Calculated properties

crystal	system	functional	remark	¹⁷O quadrupole coupling constant (C_Q) [MHz]
amorphous InGaZnO4	O atom (bonded to 2 In and 1 Ga; 2.74 Å from the defect) at an O vacancy (charge +2; the missing O was bonded to 1 In, 1 Ga and 1 Zn; nearest metals In at 2.1 Å, Ga at 2.3 Å, Zn at 2.4 Å, In at 3.0 Å and In at 3.4 Å)	LAK on r²SCAN geometries	such values missed their lab check; a learned potential made the glass	2.83